Computed values

Q: What does r2SCAN+rVV10 give for Sr3Hg2Sb4 (C2/m)?
A: The mean Bader charge (Sr) is 1.41 e, the mean Bader charge (Hg) is -0.38 e and the mean Bader charge (Sb) is -0.87 e.